First-principles data

Task: estimate the PBEsol result for NiO in No. 166 (ε_[1-100] = +0.75%, uniaxial) (remark: doubtful).
Answer: electron effective mass 0.90 m0

Task: estimate the PBEsol result for AlAgGeO4 in No. 82 ((001) in-plane biaxial strain of -2.4%).
Answer: electron effective mass 0.79 m0

Q: What does mBJ give for Ruddlesden-Popper Sr2TiO4 in I4/mmm (+1% biaxial strain in the (001) plane) (remark: doubtful)?
A: The electron effective mass is 0.83 m0.

Task: estimate the r2SCAN+D4+SOC result for CdSrRb2As2 in No. 115.
Answer: electron effective mass 0.14 m0

Q: What does r²SCAN give for Mo2Ba6N6O in No. 148?
A: The electron effective mass is 1.40 m0.

Task: estimate the GAM result for Sr2Cu2CdO2Se2 in I4/mmm.
Answer: electron effective mass 0.11 m0

Task: estimate the HISS result for CH4N2Se in Pmc21 (+1.8% shear strain between [100] and [001]).
Answer: electron effective mass 1.62 m0

Q: What does r²SCAN give for Mo5MgS8 in No. 216 (remark: doubtful: the gap is so narrow that the bands may be inverted)?
A: The electron effective mass is 0.82 m0.

Q: What does MS0 give for V2CaO6 in No. 12 (remark: doubtful)?
A: The electron effective mass is 7.00 m0.

Task: estimate the AK13 result for ZnMgCd6S6Se2 in No. 42 (+3.6% (010) biaxial strain, out-of-plane dimension fixed).
Answer: electron effective mass 0.29 m0

Q: What does r²SCAN give for BeP2 in P21/c (remark: doubtful)?
A: The electron effective mass is 0.45 m0.

Q: What does HSE06 give for InScY2Na4S8 in No. 12?
A: The electron effective mass is 0.30 m0.

Task: estimate the r2SCAN+D3(BJ) result for C4H12Sn in No. 62.
Answer: electron effective mass 0.53 m0

Task: estimate the r²SCAN result for B3 MgTe.
Answer: electron effective mass 0.19 m0

Task: estimate the rVV10 result for C4H6 in No. 12 ((001) in-plane biaxial strain of -0.75%).
Answer: electron effective mass 0.69 m0

Q: What does MS0 give for Ta2SrO6 in No. 162?
A: The electron effective mass is 1.67 m0.

Task: estimate the HSE06 result for TiCdN2 in No. 122 (constrained to the ZnTiN2 lattice).
Answer: electron effective mass 0.47 m0

Task: estimate the HSE06 result for NaAu3ZrTe4 in P-42m (-2.4% biaxial strain in the (100) plane) (remark: doubtful).
Answer: electron effective mass 0.74 m0

Task: estimate the PBEsol result for LiK2Rb3Sb2 in No. 166.
Answer: electron effective mass 0.13 m0

Task: estimate the rVV10 result for AgSbS16F6 in No. 15 (at 1.5 GPa) (remark: doubtful: two programs disagree under rVV10).
Answer: electron effective mass 2.69 m0

Task: estimate the r2SCAN+SOC result for YKS2 in No. 166.
Answer: electron effective mass 0.55 m0

Q: What does mTASK give for GaCuSe2 in No. 72?
A: The electron effective mass is 0.47 m0.

Q: What does LDA give for CaTiN2 in I-42d (remark: doubtful)?
A: The electron effective mass is 1.28 m0.

Q: What does r2SCAN+D3(BJ) give for C4H4N8O2 in No. 14?
A: The electron effective mass is 4.87 m0.

Task: estimate the r²SCAN result for SnMgO2 in No. 31 (constrained to the CdSnO2 lattice) (remark: doubtful).
Answer: electron effective mass 0.60 m0

Task: estimate the PBEsol+D3(BJ) result for CdNaCO3F in No. 187.
Answer: electron effective mass 0.42 m0

Task: estimate the r²SCAN result for ordered ZnS0.5Se0.5 in No. 8 (uniaxial ε_[100] = +1%, ε⊥ = 0).
Answer: electron effective mass 0.16 m0

Task: estimate the MS-PBEl result for Sn2SrBa2O7 in No. 139 (at 15 GPa).
Answer: electron effective mass 0.39 m0

Task: estimate the LDA result for a sheet of Pb2SeTe (remark: doubtful).
Answer: electron effective mass 0.14 m0

Task: estimate the GFN1-xTB (tight binding) result for B2PN in No. 6 (remark: doubtful).
Answer: electron effective mass 0.77 m0

Task: estimate the rVV10 result for CO2 in No. 167.
Answer: electron effective mass 0.71 m0

Task: estimate the PBEsol result for AlNaSe2 in No. 122 (ε_[110] = +1.6%, uniaxial).
Answer: electron effective mass 0.21 m0